{"formula": "hydroxylated m-ZrO2(-111), OH_br density = 4.5 nm⁻² (br = bridging)", "case": "reaction O-H* + O-Hf(NMe2)3* → (O)2Hf(NMe2)2* + HNMe2 (later ligand exchange; following O-H* + Hf(NMe2)4 → O-Hf(NMe2)3* + HNMe2; the grafted Hf is bonded to two O of the surface), 1.33 nm² supercell", "xc": "r2SCAN+rVV10", "remark": "this method missed its lab check on barriers; may be largely strain", "activation energy [eV]": 1.20, "reverse barrier from the adsorbed products [eV]": 1.02}
{"formula": "low-cristobalite SiO2(101) with 4.9 single silanol groups per square nanometre", "case": "reaction O-H* + RuCp2 → O-Ru(C5H5)* + CpH (first ligand exchange), 1.63 nm² supercell", "xc": "rev-vdW-DF2//r2SCAN+rVV10", "remark": "r2SCAN+rVV10 missed its lab check on barriers", "E_a from the adsorbed state [eV]": 1.72, "transition state energy with respect to the isolated reactants [eV]": 1.01, "reverse barrier from the adsorbed products [eV]": 0.61, "energetic span δE, max(E_j − E_i) with state j after state i, desorption included [eV]": 2.88}
{"formula": "β-phase Si3N4(0001) covered by 6.0 OH and 6.0 NH per nm²", "case": "reaction N-H* + RuO4 → N-RuO3(OH)*, surface cell area 1.50 nm²", "xc": "r2SCAN+rVV10", "remark": "this method missed its lab check on barriers; a lower path may exist; the slab has a lower form", "activation barrier relative to the adsorbed state [eV]": 2.24, "TS energy relative to separated reactants [eV]": 1.74}
{"formula": "Cu2O(100) with 5.6×10¹⁴ cm⁻² bridging OH (copper native oxide model)", "case": "reaction O-H* + Hf(MeCp)2Me(OMe) → O-Hf(MeCp)2(OMe)* + CH4 (Hf(MeCp)2Me(OMe) = methoxo(methyl)bis(methylcyclopentadienyl)hafnium), surface cell area 1.43 nm²", "xc": "rev-vdW-DF2//r2SCAN+rVV10", "remark": "r2SCAN+rVV10 missed its lab check on barriers", "activation barrier relative to the adsorbed state [eV]": 0.99, "TS energy relative to separated reactants [eV]": 0.06}
{"formula": "H/4H-SiC(0001) at a coverage of one H on every surface Si site", "case": "etch step (*C)3SiH + HF(g) + HF(g) → (*C)3SiF + HF(g) + H2(g) (HF replacing H, with a second HF as the proton's relay), cell area 0.98 nm²", "xc": "HSE06-D3(BJ)//r2SCAN+rVV10 with a ωB97M-V cluster correction", "remark": "r2SCAN+rVV10 missed its lab check on barriers; on the hexagonally stacked one of this polytype's two terraces", "E_a (from the adsorbed state) [eV]": 1.74, "barrier height relative to the separated reactants [eV]": 1.33, "reverse barrier from the adsorbed products [eV]": 2.90}
{"formula": "dimer-reconstructed Si(100)-(2×1) surface with each dimer atom capped by one H", "case": "etch step (*Si)2(*SiH)SiF + H2O2(g) → (*Si)2SiF(OH) + *SiH(OH) (H2O2 breaking the Si-Si dimer bond), 1.18 nm² supercell", "xc": "HSE06-D3(BJ)//r2SCAN+rVV10 with a ωB97M-V cluster correction", "remark": "r2SCAN+rVV10 missed its lab check on barriers; a higher saddle may lie on the way; a lower path may exist; a structure isn't fully relaxed; other bonds change too", "activation energy from an intermediate [eV]": 1.95}
{"formula": "bare W(110)", "case": "reaction C2H3O2* → CH3* + CO2 at a full inhibitor layer of acetic acid (bound by AcOH → C2H3O2* + ½ H2; 7.4 per nm²), 1.48 nm² cell", "xc": "r2SCAN+rVV10", "remark": "this method missed its lab check on layers' densities and losses; a higher saddle may lie on the way", "activation barrier [eV]": 3.26}
{"formula": "hydrogenated amorphous silicon nitride (SiN:H) with 20% H (modelled as Si44N62H26)", "case": "reaction Si-H + HF → Si-F + H2 of one molecule with one Si-H bond, at the bond with the lowest transition state found", "xc": "PBE0-D3(BJ) on r2SCAN+rVV10 geometries", "remark": "barely checked against measurements; the glass is a bond-switching model; probably about 0.2 eV too low, to judge by coupled cluster on molecules", "barrier to reaction from the molecule's energetically most favourable state beside the bond [eV]": 1.37}
{"formula": "amorphous Ta2O5 with 4.7 OH per 100 Å² of surface", "case": "reaction C5H13O2Si* + H2 → C5H14O2Si + H* at a full inhibitor layer of trimethoxy(propyl)silane (bound by Si(nPr)(OMe)3 + H* → SiC5H13O2* + CH4O; 1.6 per nm²), surface cell area 1.27 nm²", "xc": "optB88-vdW//r2SCAN+rVV10", "remark": "r2SCAN+rVV10 missed its lab check on layers' densities and losses; one patch of a glass that a learned potential made; the slab has a lower form", "activation barrier relative to the adsorbed state [eV]": 2.46, "TS energy relative to separated reactants [eV]": 2.37, "reaction energy from the separated reactants to the adsorbed products [eV]": 1.31, "E(separated products) − E(separated reactants) [eV]": 2.73, "desorption energy of the gaseous by-product [eV]": 1.42}
{"formula": "(0001) surface of wurtzite CoO bearing 5.7 bridging OH groups per square nanometre, representing cobalt native oxide", "case": "reaction [C6H5N]H* + MoCl5 → [C6H5N]MoCl4* + HCl at a full inhibitor layer of aniline (bound by aniline + OH* → C6H6N* + H2O; 3.6 per nm²), surface cell area 1.40 nm²", "xc": "HSE06-D3(BJ)//r2SCAN+rVV10", "remark": "not checked against measurements; from a constrained structure, not a true saddle; its electronic state is in doubt; the adsorbed precursor is ionized, so this holds only at about one per cell", "activation barrier relative to the adsorbed state [eV]": 0.93}
{"formula": "hydroxyl-terminated α-Al2O3(0001), 15.3 bridging OH per nm²", "case": "reaction O-H* + O-HfCl3* → (O)2HfCl2* + HCl (later ligand exchange; following O-H* + HfCl4 → O-HfCl3* + HCl; the grafted Hf is bonded to one O and two OH of the surface), 1.37 nm² supercell", "xc": "HSE06-D3(BJ)//r2SCAN+rVV10", "remark": "r2SCAN+rVV10 missed its lab check on barriers; a lower path may exist", "activation energy [eV]": 1.79, "activation energy of the reverse reaction starting from an intermediate [eV]": 0.84, "energetic span δE, max(E_j − E_i) with state j after state i, desorption included [eV]": 2.17}
{"formula": "bare molybdenum(110)", "case": "reaction Si(OH)(OtBu)3 → C12H27O4Si* + H* (by O-H scission; Si(OH)(OtBu)3 = tris(tert-butoxy)(hydroxy)silane), surface cell area 1.12 nm²", "xc": "RPBE//r2SCAN+rVV10", "remark": "r2SCAN+rVV10 missed its lab check on barriers; crowded by its periodic images; the adsorbed molecule has a nearly broken bond", "activation barrier relative to the adsorbed state [eV]": -0.42}
{"formula": "Cl-terminated Ge(001)-(2×1) except at the reaction site", "case": "reaction SiHCl3(g) → SiHCl2* + Cl* (dissociative adsorption) at the two atoms of one dimer (bare Ge and bare Ge), 2.56 nm² supercell", "xc": "rev-vdW-DF2//r2SCAN+rVV10", "remark": "r2SCAN+rVV10 missed its lab check on barriers", "E_a from the adsorbed state [eV]": 0.80, "transition state energy with respect to the isolated reactants [eV]": 0.18, "reverse reaction barrier [eV]": 1.14, "overall energy barrier (largest rise from any state to a later one) [eV]": 0.80}
{"formula": "amorphous MoO3 with 4.1 OH per nm² (a model of molybdenum's native oxide)", "case": "reaction AcOH → OAc* + H* (by O-H scission; AcOH = acetic acid), 1.46 nm² cell", "xc": "r2SCAN+rVV10", "remark": "this method missed its lab check on barriers; a lower path may exist; one patch of a glass that a learned potential made", "activation barrier relative to the adsorbed state [eV]": 0.68, "TS energy relative to separated reactants [eV]": -0.49}
{"formula": "HfF4(100) with a single extra HfF4 formula unit", "case": "ligand transfer F* + SiCl2(CH3)2 → Cl* + SiFCl(CH3)2, which hands Cl to the added Hf atom (originally bonded to 6 F), 1.52 nm² supercell", "xc": "r2SCAN+rVV10", "remark": "this method missed its lab check on barriers", "E_a from the adsorbed state [eV]": 0.65, "TS energy relative to separated reactants [eV]": -0.05, "reverse barrier from the adsorbed products [eV]": 0.99, "highest overall barrier between any state and a later state, with the desorption step counted [eV]": 0.83}
{"formula": "clean GaAs(110)", "case": "reaction PH3(g) → PH2* + H* (dissociative adsorption; PH2 goes to the Ga atom and H to the As atom) at two bonded surface atoms (bare Ga and bare As), 1.35 nm² cell", "xc": "RPBE//r2SCAN+rVV10", "remark": "r2SCAN+rVV10 missed its lab check on barriers", "E_a from the adsorbed state [eV]": 1.34, "transition state energy with respect to the isolated reactants [eV]": 1.16, "reverse reaction barrier [eV]": 1.12}
{"formula": "H-terminated Si(001)-(2×1) except at the reaction site", "case": "reaction SiCl3* + H* → SiCl2* + HCl(g) (elimination from an adsorbed fragment; the group's Cl leaves with the other site's H, and its Si atom bonds to that site) at the two atoms of one dimer (Ge-SiCl3 and Ge-H), 2.36 nm² supercell", "xc": "ωB97M-V//r2SCAN+rVV10", "remark": "not checked against measurements", "activation energy [eV]": 3.16, "reverse barrier from the adsorbed products [eV]": 1.05}
{"formula": "phosphosilicate glass (PSG) with P:Si = 1:8 (Si32P4O74 model)", "case": "reaction Si-O + HCl → Si-Cl + H-O of one molecule with one Si-O bond, at the bond giving the lowest saddle point located", "xc": "r2SCAN on r2SCAN+rVV10 geometries", "remark": "barely checked against measurements; the glass is a bond-switching model; probably about 0.2 eV too low, to judge by coupled cluster on molecules", "barrier to reaction from the molecule's energetically most favourable state beside the bond [eV]": 0.96}
{"formula": "amorphous InGaZnO4 with 6.9 OH per nm²", "case": "reaction Ru(tmm)(CO)3 → Ru(tmm)(CO)2* + CO (Ru(tmm)(CO)3 = tricarbonyl(trimethylenemethane)ruthenium), 1.16 nm² cell", "xc": "ωB97M-V//r2SCAN+rVV10", "remark": "r2SCAN+rVV10 missed its lab check on barriers; one patch of a glass that a learned potential made; the slab has a lower form", "activation barrier relative to the adsorbed state [eV]": 1.39, "TS energy relative to separated reactants [eV]": 0.58}
{"formula": "amorphous MgAl2O4", "case": "reaction Al-O + H2O → Al-OH + H-O of one molecule with one Al-O bond, at one 1.83 Å bond picked for a low transition state, with the attacked Al bonded to 4 O, and the leaving O to 3 Al at angles of 112° and 131° to the bond", "xc": "r2SCAN on r2SCAN+rVV10 geometries", "remark": "barely checked against measurements; a learned potential made the glass; other bonds change too; probably about 0.2 eV too low, to judge by coupled cluster on molecules; the search is unsure in glasses with a metal", "barrier to reaction from the molecule's energetically most favourable state beside the bond [eV]": 0.08}
{"formula": "β-ZrF4(100) carrying one extra ZrF4 formula unit", "case": "ligand transfer F* + Al(CH3)3 → CH3* + AlF(CH3)2, which hands CH3 to the added Zr atom (originally bonded to 6 F), 1.54 nm² supercell", "xc": "ωB97M-V//r2SCAN+rVV10", "remark": "r2SCAN+rVV10 missed its lab check on barriers; a lower path may exist", "E_a from the adsorbed state [eV]": 0.54, "TS energy relative to separated reactants [eV]": -0.72, "reverse barrier from the adsorbed products [eV]": 0.86}
{"formula": "bare ruthenium(0001)", "case": "reaction SiMe2(tBu)(NMe2) → SiMe2(tBu)* + NMe2* (SiMe2(tBu)(NMe2) = (tert-butyl)(dimethylamino)dimethylsilane), surface cell area 1.01 nm²", "xc": "r2SCAN+rVV10", "remark": "this method missed its lab check on barriers; a lower path may exist; crowded by its periodic images", "activation barrier relative to the adsorbed state [eV]": 1.24, "TS energy relative to separated reactants [eV]": -0.12}
{"formula": "bare platinum(111)", "case": "reaction Mo(CO)6 → Mo(CO)5* + CO*, surface cell area 1.07 nm²", "xc": "r2SCAN+rVV10", "remark": "this method missed its lab check on barriers; a lower, reacted state exists; its electronic state is in doubt", "activation barrier relative to the adsorbed state [eV]": 0.06}
{"formula": "disordered RuO2 on Ru(0001) with an OH density of 3.8 nm⁻² (ruthenium native-oxide model)", "case": "reaction Ru(tmm)(CO)3 → Ru(tmm)(CO)2* + CO* (and then CO leaves to the gas; Ru(tmm)(CO)3 = tricarbonyl(trimethylenemethane)ruthenium), surface cell area 1.57 nm²", "xc": "RPBE//r2SCAN+rVV10", "remark": "r2SCAN+rVV10 missed its lab check on barriers; includes a change of the surface's moments; its electronic state is in doubt; one patch of a glass that a learned potential made; the adsorbed molecule has a nearly broken bond", "activation barrier relative to the adsorbed state [eV]": 0.65}